Calculated properties

| Compound | Space group | Functional | Remark | Result |
|---|---|---|---|---|
| ZrY5N6 | C2/m | r2SCAN meta-GGA | - | bulk elastic modulus 184 GPa |
| P63/mmc Dy(0001) on Pnma GeSe(100) | - | r²SCAN+rVV10 | this method failed a lab check: work of separation | interface separation energy 2.11 J m-2 |
| P63/mmc La(0001) on R-3 SbI3(0001) | - | r²SCAN+rVV10 | - | shortest interfacial contact distance 3.11 angstrom; interface dipole potential -0.921 eV |
| tetragonal In (001)/orthorhombic Zr2Se (100) stack | - | r²SCAN+rVV10 | - | interface separation energy 1.53 J m-2; shortest interfacial contact distance 2.97 angstrom; CPD 0.0744 eV |
| cubic YZn (110)/cubic BN (110) stack | - | r²SCAN+rVV10 | - | shortest interfacial contact distance 2.47 angstrom; interface dipole potential -1.19 eV |
| HgZnS (Hg fraction 0.5625)/CdMgS (Cd fraction 0.25) heterojunction, pseudomorphic on GaAs(001) | - | HSE06 with spin–orbit coupling | - | ΔEc (second layer relative to the first layer) 1.31 eV; ΔEv (first layer relative to the second layer) 0.995 eV; calculated energy gap of the first layer 1.40 eV; calculated energy gap of the second layer 3.71 eV |
| rhombohedral Sb2Te2Se (0001)/cubic SnF3 (111) | - | r²SCAN+rVV10 with HSE06 band edges | - | ΔEv (film relative to the substrate) 2.42 eV; ΔEc (film relative to the substrate) -1.34 eV |
| C2/m MnPS3(001) on R-3c CaCO3(0001) | - | r²SCAN+rVV10 | - | interface separation energy 0.356 J m-2; shortest interfacial contact distance 2.99 angstrom; interface dipole potential 0.109 eV |
| tetragonal Pb2ZrTiO6 (100) [perovskite (110)]/cubic ZnAl2O4 (110), lattice match 2 | - | r²SCAN+rVV10 with HSE06 band edges | - | ΔEv (film relative to the substrate) 0.554 eV |
| Fddd TiSi2(010) on F-43m AlSb(110) | - | r²SCAN+rVV10 | - | shortest interfacial contact distance 2.44 angstrom; interface dipole potential 0.114 eV |
| amorphous SiO2/HfO2 with an oxide layer of 50% Nb and 50% Pm | - | r2SCAN meta-GGA | a learned potential made the glass | ΔVT -0.314 V; thickness added by the inserted layer 2.99 angstrom; energy per cation relative to the crystalline oxide -0.284 eV |
| copper in aluminum at 550 K | - | r2SCAN meta-GGA | - | free energy of grain boundary segregation -0.311 eV; segregation energy at the most favourable site -0.585 eV; ΔV per solute atom -5.44 Å^3 |